Task: estimate the vdW-DF2 result for NiSc$_{3}$Zn$_{2}$ (P$\bar{3}$m1) (at 3 gigapascals).
Answer: volume 18.0 Å^3/atom